r²SCAN run on MnNi4 [I4/m, No. 87], interstitial P (P_i) finished: ΔV_rel(P_i) = 17.4 Å^3, ΔM_tot of the cell on adding one P atom = -1.22 μ_B
r²SCAN run on Fe2GeSi [P4/mmm, No. 123], interstitial P (P_i) finished: ΔV_rel(P_i) = 46.4 Å^3, ΔM_tot of the cell on adding one P atom = 4.58 μ_B
r²SCAN run on Ti2CN [R-3m], interstitial P finished: ΔV_rel(P_i) = 16.9 Å^3, ΔM_tot of the cell on adding one P atom = 0.00 μ_B
r²SCAN run on Nb3B2 [P4/mbm, No. 127], interstitial P (P_i) finished: ΔV_rel(P_i) = 15.5 Å^3, ΔM_tot of the cell on adding one P atom = 0.00 μ_B
r²SCAN run on La3PbSn6 [Cmmm], interstitial P finished: ΔV_rel(P_i) = 13.2 Å^3, ΔM_tot of the cell on adding one P atom = 0.00 μ_B
r²SCAN run on LiTaO2 [P6_3/mmc, No. 194], interstitial P (P_i) finished: ΔV_rel(P_i) = 30.9 Å^3, ΔM_tot of the cell on adding one P atom = 0.69 μ_B
r²SCAN run on Mo3Zn2N [P4_132, No. 213], interstitial P (P_i) finished: ΔV_rel(P_i) = 24.1 Å^3, ΔM_tot of the cell on adding one P atom = 0.00 μ_B
r²SCAN run on Zr2Ti2GaC3 [P6_3/mmc, No. 194], interstitial P (P_i) finished: ΔV_rel(P_i) = 4.9 Å^3, ΔM_tot of the cell on adding one P atom = 0.00 μ_B